Co3PtAl4 [R3]
functional: DFT (r2SCAN)
net magnetization: 0.31 μ_B/atom

cubic Y6Al2N [Fm-3m]
functional: TM
DOS near E_F (about ±0.2 eV): 0.795 states/eV per atom

VAgAl2 [P4/mmm], (110) surface, 7.8 Å film
functional: vdW-DF-C09
DOS near E_F (about ±0.2 eV): 0.581 states/eV per atom

monoclinic CaMgAuAl(001) surface [C2/m], 22.7-Å-thick slab
functional: PBEsol+D3(BJ)
work function Φ: 3.33 eV

LaIrAl2 [R3m], Ni substituting for Al (site 2 of 2), 1 in 16
functional: DFT (LDA)
remark: doubtful: it includes the strain energy of another functional's geometry
ΔE_sub: 0.32 eV

TaV2Ge6 [C222], Zr substituting for V, 1 in 8
functional: DFT (PBEsol)
DOS near E_F (about ±0.4 eV): 0.438 states/eV per atom

tetragonal BaRhPtIn2 [P4/nmm], neutral barium vacancy (V_Ba), supercell of 30 atoms
functional: r2SCAN+SOC
DOS near E_F (about ±0.4 eV): 0.457 states/eV per atom

BeSiSb2 [I-42d]
functional: DFT (r2SCAN)
E_f: 0.04 eV per atom